First-principles data

r2SCAN shifted to the HSE06 gap gives rhombohedral double perovskite Ba₂BiSbO₆ a photon energy at which the direct absorption coefficient reaches 1 μm⁻¹ of 3.98 eV, a computed E_onset − Eg of 1.11 eV, a photon energy at which the direct absorption coefficient reaches 10 μm⁻¹ of 3.99 eV, an absorption coefficient at 589 nm from direct transitions of 0.00 per μm and a photovoltaic efficiency limit of a 0.5 μm film from direct optical transitions of 0.0 %.

r2SCAN+U shifted to the HSE06 gap gives K₂Ni(H₂P₂O₇)₂·2H₂O in P1̄ a photon energy at which the direct absorption coefficient reaches 1 μm⁻¹ of 6.87 eV, a computed E_onset − Eg of 0.60 eV, a photon energy at which the direct absorption coefficient reaches 10 μm⁻¹ of 7.51 eV, an absorption coefficient at 589 nm from direct transitions of 0.00 per μm and a photovoltaic efficiency limit of a 0.5 μm film from direct optical transitions of 0.0 %.

r2SCAN shifted to the HSE06 gap gives lanthanum zinc pentaborate (LaZnB₅O₁₀) in P2₁/c a photon energy at which the direct absorption coefficient reaches 1 μm⁻¹ of 7.30 eV, a computed E_onset − Eg of 0.12 eV, a photon energy at which the direct absorption coefficient reaches 10 μm⁻¹ of 7.62 eV, an absorption coefficient at 589 nm from direct transitions of 0.00 per μm and a photovoltaic efficiency limit of a 0.5 μm film from direct optical transitions of 0.0 %.

r2SCAN shifted to the HSE06 gap predicts that the cerium silver vanadium oxide CeAgVO₅ in C2/c has a photon energy at which the direct absorption coefficient reaches 1 μm⁻¹ of 3.39 eV, a computed E_onset − Eg of 0.19 eV, a photon energy at which the direct absorption coefficient reaches 10 μm⁻¹ of 3.46 eV, an absorption coefficient at 589 nm from direct transitions of 0.00 per μm and a photovoltaic efficiency limit of a 0.5 μm film from direct optical transitions of 1.8 %.

r2SCAN shifted to the HSE06 gap gives K₂Ca₄Si₈O₂₁ in P1̄ a photon energy at which the direct absorption coefficient reaches 1 μm⁻¹ of 6.86 eV, a computed E_onset − Eg of 0.47 eV, a photon energy at which the direct absorption coefficient reaches 10 μm⁻¹ of 8.33 eV, an absorption coefficient at 589 nm from direct transitions of 0.00 per μm and a photovoltaic efficiency limit of a 0.5 μm film from direct optical transitions of 0.0 %.

r2SCAN+U shifted to the HSE06 gap gives purpurite (manganic phosphate) a photon energy at which the direct absorption coefficient reaches 1 μm⁻¹ of 2.98 eV, a computed E_onset − Eg of 0.01 eV, a photon energy at which the direct absorption coefficient reaches 10 μm⁻¹ of 3.21 eV, an absorption coefficient at 589 nm from direct transitions of 0.00 per μm and a photovoltaic efficiency limit of a 0.5 μm film from direct optical transitions of 4.7 %.

r2SCAN+rVV10 shifted to the HSE06 gap predicts that LiZnPSe4 in I-4 has a photon energy at which the direct absorption coefficient reaches 1 μm⁻¹ of 3.16 eV, a computed E_onset − Eg of 0.55 eV, a photon energy at which the direct absorption coefficient reaches 10 μm⁻¹ of 3.55 eV, an absorption coefficient at 589 nm from direct transitions of 0.00 per μm and a photovoltaic efficiency limit of a 0.5 μm film from direct optical transitions of 2.7 %.

r2SCAN+rVV10 shifted to the HSE06 gap gives C₁₅H₃₀O₄ in P1 a photon energy at which the direct absorption coefficient reaches 1 μm⁻¹ of 7.14 eV, a computed E_onset − Eg of 0.25 eV, a photon energy at which the direct absorption coefficient reaches 10 μm⁻¹ of 8.32 eV, an absorption coefficient at 589 nm from direct transitions of 0.00 per μm and a photovoltaic efficiency limit of a 0.5 μm film from direct optical transitions of 0.0 %.

r2SCAN+rVV10 shifted to the HSE06 gap predicts that the sodium lithium bismuth chloride Na₂LiBiCl₆ in R3 has a photon energy at which the direct absorption coefficient reaches 1 μm⁻¹ of 5.08 eV, a computed E_onset − Eg of 0.04 eV, a photon energy at which the direct absorption coefficient reaches 10 μm⁻¹ of 5.13 eV, an absorption coefficient at 589 nm from direct transitions of 0.00 per μm and a photovoltaic efficiency limit of a 0.5 μm film from direct optical transitions of 0.0 %.

r2SCAN+rVV10 shifted to the HSE06 gap predicts that the cesium europium iodide Cs₂EuI₄ in I4/mmm has a photon energy at which the direct absorption coefficient reaches 1 μm⁻¹ of 3.02 eV, a computed E_onset − Eg of 0.01 eV, a photon energy at which the direct absorption coefficient reaches 10 μm⁻¹ of 3.88 eV, an absorption coefficient at 589 nm from direct transitions of 0.00 per μm and a photovoltaic efficiency limit of a 0.5 μm film from direct optical transitions of 3.8 %.

r2SCAN+rVV10 shifted to the HSE06 gap gives C2H24Co2N22O8 in P-1 a photon energy at which the direct absorption coefficient reaches 1 μm⁻¹ of 3.69 eV, a computed E_onset − Eg of 0.15 eV, a photon energy at which the direct absorption coefficient reaches 10 μm⁻¹ of 3.81 eV, an absorption coefficient at 589 nm from direct transitions of 0.00 per μm and a photovoltaic efficiency limit of a 0.5 μm film from direct optical transitions of 0.7 %.

r2SCAN+U shifted to the HSE06 gap gives Ba₂La₂NiTe₂O₁₂ in R3̄ a photon energy at which the direct absorption coefficient reaches 1 μm⁻¹ of 4.85 eV, a computed E_onset − Eg of 0.21 eV, a photon energy at which the direct absorption coefficient reaches 10 μm⁻¹ of 5.31 eV, an absorption coefficient at 589 nm from direct transitions of 0.00 per μm and a photovoltaic efficiency limit of a 0.5 μm film from direct optical transitions of 0.0 %.

r2SCAN+rVV10 shifted to the HSE06 gap predicts that the cesium potassium calcium chloride CsK₂Ca₂Cl₇ in I4/mmm has a photon energy at which the direct absorption coefficient reaches 1 μm⁻¹ of 6.53 eV, a computed E_onset − Eg of 0.17 eV, a photon energy at which the direct absorption coefficient reaches 10 μm⁻¹ of 7.12 eV, an absorption coefficient at 589 nm from direct transitions of 0.00 per μm and a photovoltaic efficiency limit of a 0.5 μm film from direct optical transitions of 0.0 %.

r2SCAN shifted to the HSE06 gap predicts that Ra2UO2(PO4)2 in C2/m has a photon energy at which the direct absorption coefficient reaches 1 μm⁻¹ of 4.39 eV, a computed E_onset − Eg of 0.17 eV, a photon energy at which the direct absorption coefficient reaches 10 μm⁻¹ of 4.74 eV, an absorption coefficient at 589 nm from direct transitions of 0.00 per μm and a photovoltaic efficiency limit of a 0.5 μm film from direct optical transitions of 0.0 %.

r2SCAN shifted to the HSE06 gap + spin-orbit coupling gives KTl2BiCl6 in R3 a photon energy at which the direct absorption coefficient reaches 1 μm⁻¹ of 3.72 eV, a computed E_onset − Eg of 0.01 eV, a photon energy at which the direct absorption coefficient reaches 10 μm⁻¹ of 3.82 eV, an absorption coefficient at 589 nm from direct transitions of 0.00 per μm and a photovoltaic efficiency limit of a 0.5 μm film from direct optical transitions of 0.5 %.

r2SCAN shifted to the HSE06 gap predicts that CaB₅O₇F₃ in Cmc2₁ has a photon energy at which the direct absorption coefficient reaches 1 μm⁻¹ of 9.54 eV, a computed E_onset − Eg of 0.76 eV, a photon energy at which the direct absorption coefficient reaches 10 μm⁻¹ of 9.74 eV, an absorption coefficient at 589 nm from direct transitions of 0.00 per μm and a photovoltaic efficiency limit of a 0.5 μm film from direct optical transitions of 0.0 %.